Calculated properties

Task: estimate the r2SCAN result for Ti4CoIrAl4 [P-1].
Answer: avg. distance from Ir to its 8 NNs 2.623 angstrom